Simulation summary

According to r2SCAN, an O atom (bonded to 1 In, 1 Ga and 1 Zn; 3.03 Å from the defect) at interstitial H (charge -1; as a hydroxyl; nearest metals Ga at 2.4 Å, In at 2.6 Å, In at 2.8 Å, Ga at 2.8 Å and In at 2.8 Å) in a-InGaZnO4 (low density, 5.53 g/cc) (remark: not checked against measurements; a learned potential made the glass; the structure isn't a minimum in HSE06; metals trap two of the electrons, and in HSE06 such forms are almost never as stable as charge +1; includes a lasting rearrangement of the glass; without the cell's charged background, about 0.2 eV higher per unit of positive charge; with the core hole its sign may differ) has an O 1s XPS binding energy shift (initial-state approximation) referenced to the mean of all O sites in the defect-free film of -0.55 eV and an initial-state chemical shift of the O 1s XPS binding energy from the same atom's defect-free value of -0.27 eV.
According to transition-state theory on PBEsol with r2SCAN+rVV10's prefactor, a lone Ti ad-atom on Ru(0001) (remark: the same calculation in r2SCAN+rVV10 missed its lab check on barriers) has a surface-diffusion hop rate per path, lowest-barrier direction, 25 °C of 1.1e+06 s⁻¹, a surface-diffusion hop rate per path, lowest-barrier direction, 100 °C of 2.3e+07 s⁻¹, a surface-diffusion hop rate per path, lowest-barrier direction, 250 °C of 7e+08 s⁻¹ and a surface-diffusion hop rate per path, lowest-barrier direction, 400 °C of 4.7e+09 s⁻¹.
According to HSE06, a C_O-v_O pair in baddeleyite-type HfO2 (charge -1, spin 1/2, on the O site with 4 Hf at a mean 2.20 Å and the O site with 3 Hf at a mean 2.08 Å, about C1 symmetry, nucleus: Hf with 5 O at 2.06 to 2.30 Å and 1 C at 2.09 Å, 3.43 Å from the atom with the most spin) (remark: hardly checked against measurements for such a metal; the orbital term is left out, and may be large; the isotropic part lacks core polarization) has a smallest-magnitude principal value of the ¹⁷⁷Hf hyperfine tensor of 7.94 MHz, an intermediate-magnitude principal value of the ¹⁷⁷Hf hyperfine tensor of 12.2 MHz and a ¹⁷⁷Hf principal hyperfine coupling constant (largest in magnitude) of 27.0 MHz.
According to r2SCAN on r2SCAN+rVV10 geometries, a surface N atom (bonded to 3 Si; 2.8 Å below the surface's top heavy atom; one of 6 alike) of amorphous Si2N2O with 1.7 NH2, 3.4 OH and 3.4 NH per nm² (remark: one small patch, and a learned potential made the glass; the surface is metastable, as it has a lower form) has a ground-state QTAIM charge of N of -2.30 e, an atoms-in-molecules (AIM) charge on N with the core vacancy present and its charge counted of -1.71 e and a range of initial-state N 1s core-level shifts among like atoms (max − min) of 0.51 eV.
According to r2SCAN, orthorhombic antipolar ZrO2 (space group No. 61, Pbca) containing cerium on 6.25% of its cation sites (epitaxially strained to the (001) plane of the polar phase at +1% biaxial strain, in its own lowest-energy orientation, single Zr30Ce2O64 SQS) (remark: not checked against measurements) has a smallest pseudocubic lattice constant of 5.034 Å, a pseudocubic lattice parameter b_pc, with a_pc ≤ b_pc ≤ c_pc of 5.149 Å and a largest of the three pseudocubic cell lengths of 5.358 Å.
At the rev-vdW-DF2 level, NH2/Ni(111) (A = 0.85 nm²) (remark: not checked against measurements; lies above a mixture of thinner and denser layers in rev-vdW-DF2) shows a ΔE_f per adsorbate at 10.6 nm^-2 vs. NH3(g) and H2(g), mean of -0.02 eV.
According to r2SCAN ΔSCF on r2SCAN+rVV10 geometries, a C atom (bonded to H and 2 N; C-N 1.33 Å) of intact adsorbed 1,2,4-triazole on surface of dried amorphous SiO2, with exposed Si atoms under strain and 1.4 free OH per square nanometre (surface concentration Γ = 0.69 nm⁻²) (remark: not checked against measurements; one small patch, and a learned potential made the glass; the surface is metastable, as it has a lower form) has an initial-state part of the C 1s shift (relative to C bonded to H and 2 N in gaseous triazole, 1.32 and 1.34 Å from its heavy neighbours) of 2.49 eV.
At the r2SCAN+rVV10 level, a surface Mo atom (bonded to 2 O and 10 Mo, and to N of the adsorbate; 1.0 Å below the adsorbate-free surface's top heavy atom) beside reacted ZrCp(NMe2)3 (split into C9H17N2Zr (on Mo and O) and C2H6N (on Mo)) on Mo(110), with half a layer of O in threefold hollows (2×1) (coverage 0.89 per nm²) (remark: other products may be lower) shows a distance from Mo to its nearest bonded O neighbour of 2.09 Å, a longest Mo-O bond distance of 2.11 Å, a minimum Mo–Mo bond length of 2.57 Å, a longest Mo–Mo bond length of 3.25 Å and a d(Mo–N_ads) of 2.21 Å.
According to r2SCAN, an ordered alloy with Al substituting for 1 of 16 Si atoms in Si (No. 227) (charge-neutral Si15Al cell with F-43m symmetry, under [111] uniaxial tensile stress, remaining stresses zero) (remark: on a k-mesh that may miss the band edges) has a calculated HOMO–LUMO gap under 12.5% tensile strain (zero if the dopant introduces carriers) of 0.00 eV, a calculated HOMO–LUMO gap under 15% tensile strain (zero if the dopant introduces carriers) of 0.00 eV, a calculated HOMO–LUMO gap under 17.5% tensile strain (zero if the dopant introduces carriers) of 0.00 eV, a calculated HOMO–LUMO gap under 18.8% tensile strain (zero if the dopant introduces carriers) of 0.00 eV, a calculated HOMO–LUMO gap under 20% tensile strain (zero if the dopant introduces carriers) of 0.00 eV and a calculated HOMO–LUMO gap under 21.2% tensile strain (zero if the dopant introduces carriers) of 0.00 eV.
According to optB88-vdW//r2SCAN+rVV10, bis(ethylbenzene)molybdenum adsorbed on a full inhibitor layer of acetic acid (bound by AcOH → C2H3O2* + ½ H2; 7.4 per nm²), less one molecule per cell, on bare tungsten(110) (supercell area of 1.48 nm²) (remark: not checked against measurements) has an adsorption energy for molecular (undissociated) adsorption, negative if favourable of -0.80 eV.
According to r2SCAN + transition-state theory with r2SCAN vibrations, Si_Zr-V_Zr pair in orthorhombic ZrSi (No. 63) (remark: this method missed its lab check on diffusion in compounds; a lower path may exist) has a log10 of the defect diffusion coefficient along the a axis in cm²/s at 300 °C of -26.4.
At the HSE06 on r2SCAN geometries level, an In atom (bonded to 5 O at 2.04 to 2.28 Å) in amorphous mixed oxide of indium, gallium and zinc in the atomic proportions 2:2:1 (sample 4, generated by quenching, no defect introduced) (remark: such values missed their lab check, which had only other elements; a learned potential made the glass) shows a ¹¹⁵In quadrupolar coupling constant C_Q of -231 MHz.
At the r2SCAN+rVV10 level, the Sr2TiO4 member of the Ruddlesden-Popper homologous series ((001)-oriented film, in-plane lattice constants fixed to those of SrRuO3, space group I4/mmm) (remark: not checked against measurements) shows a calculated band gap E_g of 2.38 eV.
At the HISS level, a Si vacancy near the interface of SiO2 on 4H-SiC(11-20) (0.7 Å into the 4H-SiC from interface 2, at a site bonded to 3 C + 1 O, Fermi level at the VBM of 4H-SiC, against Si) (remark: one site in one model; the defect moves or rebonds away from this site; includes a wider rearrangement of the stack; not converged with the cell's size; not checked against measurements) shows a formation energy of the defect with charge q = +2 of 0.16 eV.
At the r2SCAN with HSE06 band edges level, the Al_i defect in beta-Si3N4 (No. 176) (remark: a lower state may be missing; the guest may have taken a host atom's site; the host's gap may be too narrow) shows an E(+1/0) - E_VBM of 3.07 eV, an E_CBM - E(+1/0) of 2.69 eV, an E(0/-1) - E_VBM of 4.24 eV, an E_CBM - E(0/-1) of 1.53 eV, an E(-1/-3) - E_VBM of 5.00 eV and an E_CBM - E(-1/-3) of 0.77 eV.
According to PBEsol (partly with r2SCAN force constants) + T-matrix and Boltzmann transport, the P_O defect in α-Al2O3 (No. 167) (charge state 0, 1 unpaired electron, defect density 1e20 cm⁻³, isotropic average) (remark: the same calculation in r2SCAN missed its lab check; leaves out scattering by the defect's spin or reorientation) has a loss of lattice thermal conductivity (LTC) at room temperature of 25 % and an increase in inverse thermal conductivity at room temperature of 9.0 m K/kW.
At the rev-vdW-DF2 level, the elementary step Sc(CH3C(CH2)CH3)Br2* → ScBr2* + CH3C(CH2)CH3* over Al–Sc-terminated Al3Sc(111) shows a length of the breaking Sc-C bond in the transition state of 3.37 Å, a magnitude of the imaginary frequency at the transition state in the rigid-slab approximation of 30 1/cm, a q_ads(TS), net Bader charge of -0.96 e and a ΔZPE‡ (forward) of -0.07 eV.
At the LAK on r2SCAN+rVV10 geometries level, P-substituted 2H-MoS2 (P63/mmc, 2.08% of S replaced, N_P = 7.7×10²⁰ cm⁻³) (layered bulk crystal, periodic neutral dopants, pristine r2SCAN+rVV10 cell, no SOC) (remark: the same calculation in HSE06 missed its lab check) shows a calculated bandgap shift of the undoped host with the same number of holes and a uniform compensating background of 0.005 eV, an optical effective mass of the undoped host with the same number of holes in a jellium background of 0.855 m_0 and an unscreened intraband plasma energy ħω_p of the undoped host cell charged with an equal number of holes in jellium of 1.11 eV.
According to r2SCAN+rVV10, a β-Ga2O3(001) slab in vacuum (6 cation layers, bulk space group C2/m) (indexed with a = 12.2 Å, b = 3.0 Å, c = 5.8 Å, (2×1) slab, each surface with 2 adsorbed H2O per 37 Å²) (remark: this method missed its lab check) has a surface energy per unit area (mean of both faces, relative to the crystal and free H2O at 0 K) of -0.11 J m⁻² and a total-energy change on adsorption per H2O added to the pristine slab (negative if stabilizing) of -2.304 eV.